Q: What does HSE06 hybrid DFT give for Ag2ZnSiO4 (space group I-4, #82)?
A: The calculated smallest valence-to-conduction band separation at the same k-point is 2.52 eV, the calculated SOC-corrected band gap is 2.05 eV, the theoretical density is 5.92 g/cm3 and the energy relative to competing phases is 13 meV atom⁻¹.